Calculated properties

When the (100) surface of TiV3 (space group P4/nmm) (8.9 Å film) is calculated with HSE03 (remark: doubtful: it includes the strain energy of another functional's geometry), the surface energy per unit area is 2.25 J m-2.

We ran SevenNet-0 (machine-learned potential) on Ag4Cu3 (001) (space group C2/m) (thickness t = 22.6 Å) and found that its surface energy per unit area is 0.77 J m-2.

We ran PET-OMat-S (machine-learned potential) on NiCu3 (11-20) (space group P-6m2) (thickness t = 5.0 Å) and found that its surface energy per unit area is 1.87 J m-2.

We ran PBEsol on Ti6PtTe2 (10-10) (space group P-62m) (thickness t = 6.2 Å) and found that its surface energy per unit area is 1.40 J m-2.

We ran r²SCAN on ScZr2Ni2 (101) (space group P4/mbm) (thickness t = 10.4 Å) and found that its surface energy per unit area is 1.82 J m-2.

We ran HSE06 on SrSb2 (110) (space group P21/m) (thickness t = 6.4 Å) (remark: doubtful: it includes the strain energy of another functional's geometry) and found that its surface energy per unit area is 0.47 J m-2.

When B3 LiCl (110) (thickness t = 11.5 Å) is calculated with HSE06, the surface energy per unit area is 0.22 J m-2.

We ran HSEsol on the (001) surface of ThPo2Br2 (space group C2/m) (13.5 Å film) (remark: doubtful: it includes the strain energy of another functional's geometry) and found that its surface energy per unit area is 0.07 J m-2.

We ran HSE06 on CsAcTe2 (11-20) (space group R-3m) (thickness t = 4.8 Å) and found that its surface energy per unit area is 0.33 J m-2.

We ran HSE06 on TiPt2Zn2 (110) (space group C2/m) (thickness t = 9.8 Å) (remark: doubtful: it includes the strain energy of another functional's geometry) and found that its surface energy per unit area is 2.08 J m-2.

We ran r2SCAN+SOC on the (110) surface of Ti4IrAu (space group P4/mmm) (8.6 Å film) (remark: doubtful: it includes the strain energy of another functional's geometry) and found that its surface energy per unit area is 2.12 J m-2.

When KGaH2 (001) (space group Cmcm) (thickness t = 13.5 Å) is calculated with HISS (remark: doubtful: it includes the strain energy of another functional's geometry), the surface energy per unit area is 0.68 J m-2.